{"compound": "AlAu2Pd5", "space_group": "I4/mmm", "method": "r2SCAN", "volume [Å³ per atom]": 15.3}
{"compound": "C18H18CoN4O6", "space_group": "P-1", "method": "r2SCAN+rVV10", "energy above hull [meV/atom]": 161, "cohesive energy [eV/atom]": 5.06, "density [g/cm³]": 1.69}
{"compound": "Ir2Co", "space_group": "Cm", "method": "r2SCAN", "elastic constant (C46) [GPa]": 16.0}
{"compound": "Cs8CmO6", "space_group": "P-1", "method": "HSE06", "calculated band gap [eV]": 1.83}
{"compound": "HfGe", "space_group": "Fm-3m", "method": "r2SCAN", "colour CIELAB (L*)": 75, "colour CIELAB (a*)": 0.00, "colour CIELAB (b*)": 0.00, "colour CIELAB (C*)": 0.00}
{"compound": "NpOBr2", "space_group": "Cm", "system": "Np-237 Mossbauer data", "method": "r2SCAN+rVV10", "isomer shift against NpAl2 (Np) [mm/s]": 1}
{"compound": "Sb8Te9", "space_group": "R-3m", "method": "r2SCAN+rVV10", "elastic constant (C11) [GPa]": 79.0, "elastic constant (C12) [GPa]": 21.7, "elastic constant (C13) [GPa]": 21.3, "elastic constant (C33) [GPa]": 34.1, "elastic constant (C44) [GPa]": 24.8, "elastic constant (C14) [GPa]": -13.0}
{"compound": "ordered SnTe0.25Se0.75", "space_group": "Pm", "method": "r2SCAN+rVV10", "sunlight absorbed by an opaque piece [%]": 40, "daylight through a 10 nm film [%]": 10, "width of hyperbolic range [eV]": 0.00, "mean interband ε2 from 800 to 2500 nm": 21}